With GFN1-xTB (tight binding), we obtain for WMoS₂Se₂ [Cm] (remark: doubtful: it relaxed to a cell whose proportions differ from the given one's by over 8%) an average volume per atom of 18.1 Å³ per atom.
With MACE-MPA-0 (machine-learned potential), we obtain for ordered AgCl₀.₇₅Br₀.₂₅ [I4̄2m] ([001] axis strained uniaxially by +1.5%) an average volume per atom of 29.0 Å³ per atom.
With r2SCAN+rVV10, we obtain for GaTaSCl₄ [C2] an average volume per atom of 25.6 Å³ per atom.
Calculations on VNb₂TaC₄ [P3m1] with DFT (PBEsol) yield an average volume per atom of 12.0 Å³ per atom.
Calculations on ordered MgTe₀.₇₅Se₀.₂₅ [Amm2] with PET-OMAD-S (machine-learned potential) yield an average volume per atom of 32.8 Å³ per atom.
Calculations on Zn₂LaMg₂ [I4/mmm] with HISS+SOC yield an average volume per atom of 23.4 Å³ per atom.
With r2SCAN meta-GGA, we obtain for AlCuYCa [F4̄3m] an average volume per atom of 23.1 Å³ per atom.
With MS1, we obtain for PtTaZr [P4/nmm] an average volume per atom of 18.7 Å³ per atom.